Calculations on monoclinic Pd$_5$Ag in C2/m (+1% isotropic strain within the (001) plane) with r2SCAN yield a maximum first-shell Pd–neighbour separation r$_{max}$ of 2.851 Å and a (001) out-of-plane strain of -0.901 %. Calculations on monoclinic PdSnTeSe$_3$ in P2$_1$ (under uniaxial strain of +1% in the [010] direction) with r2SCAN yield a maximum first-shell Pd–neighbour separation r$_{max}$ of 2.798 Å and an avg. transverse strain ε$_T$ of -0.350 %. With r2SCAN, we obtain for orthorhombic Ir$_3$Fe$_3$Pd in Cmcm (pressure: 9 GPa) a maximum first-shell Pd–neighbour separation r$_{max}$ of 2.714 Å and a relative change in volume ΔV/V$_0$ of -3.939 %. With r2SCAN, we obtain for Ag3Pd2Sn in C2 (at 10 GPa) a maximum first-shell Pd–neighbour separation r$_{max}$ of 2.874 Å and a relative change in volume ΔV/V$_0$ of -6.631 %. With r2SCAN, we obtain for orthorhombic Pd$_5$Zn$_3$ in Cmmm (-3% isotropic strain within the (010) plane) a maximum first-shell Pd–neighbour separation r$_{max}$ of 2.966 Å and a (010) out-of-plane strain of 3.534 %. With r2SCAN, we obtain for orthorhombic Hf$_2$PdN in Cmcm (under uniaxial strain of +1% in the [100] direction) a maximum first-shell Pd–neighbour separation r$_{max}$ of 3.388 Å and an avg. transverse strain ε$_T$ of -0.276 %. With r2SCAN, we obtain for triclinic Mg$_2$Ag$_3$PdAl$_4$ in P1 (under uniaxial strain of +1.6% in the [100] direction) a maximum first-shell Pd–neighbour separation r$_{max}$ of 3.071 Å and an avg. transverse strain ε$_T$ of -0.528 %. With r2SCAN, we obtain for MnP-type PdSi (under uniaxial strain of +2.25% in the [010] direction) a maximum first-shell Pd–neighbour separation r$_{max}$ of 2.914 Å and an avg. transverse strain ε$_T$ of -0.783 %. Calculations on orthorhombic La$_4$NiPdN$_4$ in Cmmm (+2.4% isotropic strain within the (001) plane) with r2SCAN yield a maximum first-shell Pd–neighbour separation r$_{max}$ of 2.121 Å and a (001) out-of-plane strain of -1.569 %. With r2SCAN, we obtain for Pd8Se7S in P1 (at 4.5 GPa) a maximum first-shell Pd–neighbour separation r$_{max}$ of 2.460 Å and a relative change in volume ΔV/V$_0$ of -3.769 %. Calculations on monoclinic PtPdV$_6$Si$_4$ in Pm (under uniaxial strain of -1% in the [010] direction) with r2SCAN yield a maximum first-shell Pd–neighbour separation r$_{max}$ of 2.962 Å and an avg. transverse strain ε$_T$ of 0.494 %. Calculations on orthorhombic PdAg$_2$Se in Cmcm with r2SCAN yield a maximum first-shell Pd–neighbour separation r$_{max}$ of 2.436 Å.